Simulation summary

We ran HSE06-D3(BJ) on r2SCAN+rVV10 geometries on an antiparallel bilayer of boron phosphide in Ab Ac stacking (stacking listed bottom to top, anions in uppercase) (remark: not checked against measurements; sensitive to the layer spacing, which this method didn't relax) and found that its energy relative to Ab Ba stacking is -6.18 meV per unit cell.